With HSE06 hybrid DFT, we obtain for Cs2K2OBr2 [I4/mmm] (remark: doubtful: two programs disagree under PBEsol) a c of 18.14 Å.